First-principles data

## hexagonal Mg-In compound Mg2In (P-62m)
r2SCAN results
volume: 22.6 Å³ per atom

## trigonal silver technetium iodide Ag2TcI6 (P-31m)
r²SCAN+rVV10 results
volume: 32.1 Å³ per atom